Calculated properties

crystal  case  method  remark  potential energy V (zero for the slab at rest with the projectile far away) [eV]
TiN(100) surface without adsorbates  one impact of a neutral 35 eV Ar atom, normal incidence, impact line 1.08 Å from a top N atom and 1.12 Å from a Ti atom 0.2 Å below the top, slab at 0 K, at peak force on the projectile  DFT (r2SCAN)  not checked against measurements; one trajectory, not a mean  17.97
bare (100) face of Si with tilted dimers in p(2×2) periodicity  one impact of a neutral 25 eV Cl atom, incidence along the surface normal, lateral distance 1.79 Å to an Si at the top and 0.84 Å to an Si 1.4 Å below the top, slab temperature 0 K, at peak projectile force  PBEsol on r2SCAN geometries  not checked against measurements; one trajectory, not a mean  4.59